Simulation summary

compound	space group	functional	remark	formation energy [eV/atom]
Sn7S5SeTe	R3m, no. 160	MACE-MPA-0 (machine-learned potential)	-	-0.39
CaCuP	P6_3/mmc, no. 194	PBEsol+D3	-	-0.91
In2AlPSb2	I-4m2, no. 119	GGA-PBEsol	-	-0.10
LaLuCu2O2Te2	P4mm	HSE	-	-1.99
Sn2Si2Ge3C	Cmm2, no. 35	MS2	doubtful: it includes the strain energy of another functional's geometry	0.35
Pt2CuIn	I4/mmm, no. 139	SCAN+rVV10	-	-0.45
NbVRh2Pt2Zn2	C222, no. 21	GGA-PBEsol	doubtful: it relaxed to a cell whose proportions differ from the given one's by over 8%	-0.53
ZrPdP	P-62m, no. 189	HSE	-	-1.25
In4As3P	Cm, no. 8	PET-MAD-S 1.6 (machine-learned potential)	-	-0.37
Co5Pt	Cmmm	r2SCAN+rVV10	-	-0.06
Cs2Al2P2S	C2/m	LDA	-	-0.88
Si3Sb4	P63/m	PET-OMat-S (machine-learned potential)	-	0.39
Ru3CuAl4	P4/mmm, no. 123	PET-OMAD-S (machine-learned potential)	-	-0.60
ScInN2	P4/nmm, no. 129	SCAN	doubtful: it includes the strain energy of another functional's geometry	-1.04
TaWV2C4	P2/m, no. 10	optB88-vdW	-	-0.39
Pt5Ge	C2/m, no. 12	LDA	doubtful: it includes the strain energy of another functional's geometry	-0.10